First-principles data

According to HSE, a neutral Cu interstitial defect in InGa6Sb7 in R3m (42-atom cell, from the pure elements) (remark: doubtful: it includes the strain energy of another functional's geometry) has a defect formation energy of 1.63 eV. According to optPBE-vdW, a neutral Zr vacancy (next to 1 C and 2 O) in Zr4CO in Pnc2 (24-atom cell, from the pure elements) (remark: doubtful: it includes the strain energy of another functional's geometry) has a defect formation energy of 2.92 eV. At the GGA-PBEsol level, a neutral Se-on-Te antisite defect in Zn4S2SeTe in Pmm2 (32-atom cell, from the pure elements) shows a defect formation energy of -0.71 eV. At the r²SCAN level, a neutral As monovacancy in B6N3P2As in P3m1 (48-atom cell, from the pure elements) shows a defect formation energy of 2.25 eV. According to r²SCAN, a neutral He interstitial defect in PdPtGe in P4/nmm (24-atom cell, from the pure elements) has a defect formation energy of 1.99 eV. At the GGA-PBEsol level, a neutral V vacancy in Li7VN4 in P42/nmc (48-atom cell, from the pure elements) shows a defect formation energy of 12.42 eV. According to PET-MAD-S 1.6 (machine-learned potential), a neutral As-on-Ga antisite defect in RaGaAs in P3m1 (27-atom cell, from the pure elements) has a defect formation energy of -0.03 eV. According to PET-OMAD-S (machine-learned potential), a neutral Te monovacancy (next to 3 Mo) in SnMoTe4 in P-6m2 (24-atom cell, from the pure elements) (remark: doubtful: it includes the strain energy of another functional's geometry) has a defect formation energy of 3.09 eV. At the r²SCAN level, a neutral Hf monovacancy in HfAuAl in P-6m2 (36-atom cell, from the pure elements) shows a defect formation energy of 2.63 eV. According to PET-OMat-S (machine-learned potential), a neutral N monovacancy (next to 3 Mg, 1 Ti and 2 Zr) in Mg2ZrTiN4 in P2/m (48-atom cell, from the pure elements) has a defect formation energy of 2.90 eV. According to GGA-PBEsol, a neutral Zr interstitial in Zr2CoAl8 in P4/mmm (33-atom cell, from the pure elements) has a defect formation energy of 1.59 eV. According to PET-OMAD-S (machine-learned potential), a neutral H interstitial in ScPdZn4 in F-43m (24-atom cell, from the pure elements) has a defect formation energy of 0.76 eV. According to MACE-MPA-0 (machine-learned potential), a neutral Ta vacancy (site 1 of 2) in Ta2W2S3Se5 in Pm (24-atom cell, from the pure elements) (remark: doubtful: it includes the strain energy of another functional's geometry) has a defect formation energy of 4.22 eV. At the GGA-PBEsol level, a neutral O interstitial defect in Pt5In2 in Cccm (28-atom cell, Pt-rich) shows a defect formation energy of -0.24 eV. According to PET-OMat-S (machine-learned potential), a neutral Hf vacancy (site 1 of 6) in Hf6TiC5N2 in Cm (42-atom cell, from the pure elements) has a defect formation energy of 7.48 eV. At the HSE level, a neutral H interstitial in IrPt3 in Pm-3m (32-atom cell, Ir-rich) (remark: doubtful: it includes the strain energy of another functional's geometry) shows a defect formation energy of 0.51 eV.